First-principles data

[r2SCAN] Ga1 O4 Ta1 [C2/m, no. 12]: enthalpy of formation = -2.67 eV atom⁻¹
[r2SCAN] Ga2 Mg5 [Ibam, no. 72]: enthalpy of formation = -0.14 eV atom⁻¹; vs experiment: formation enthalpy = -76.3 kJ/mol (referred to solid Mg and solid Ga)